- Pt₃SnBi₅ in P2/m, #10, 119Sn Mössbauer parameters: r2SCAN+rVV10 Sn isomer shift relative to CaSnO₃ or SnO₂ 2.09 mm/s, quadrupole splitting (QS) at the Sn site 1.03 mm/s, main component Vzz of the EFG tensor at Sn -11.3 ×10²¹ V/m², electric field gradient asymmetry η at the tin nucleus 0.77
- Ni₂SnAs in Pmmn, #59, 119Sn Mössbauer parameters: r2SCAN meta-GGA Sn isomer shift relative to CaSnO₃ or SnO₂ 1.87 mm/s, quadrupole splitting (QS) at the Sn site -0.68 mm/s, main component Vzz of the EFG tensor at Sn 8.04 ×10²¹ V/m², electric field gradient asymmetry η at the tin nucleus 0.32